First-principles data

DFT (r2SCAN) gives Mg$_2$Y$_3$ [P4/mmm, tetragonal] (under 4.5 GPa pressure) a (V − V$_0$)/V$_0$ of -8.879 %.
DFT (r2SCAN) gives CaYB$_2$S$_6$ [R-3, rhombohedral] (under 0.5 GPa pressure) a (V − V$_0$)/V$_0$ of -1.024 %.
DFT (r2SCAN) gives Ti3Nb4N7 [R-3m] (at 6 GPa) a (V − V$_0$)/V$_0$ of -1.849 %.
DFT (r2SCAN) gives Sc$_8$ZrN$_6$ [R-3, rhombohedral] (under 3 GPa pressure) a (V − V$_0$)/V$_0$ of -2.147 %.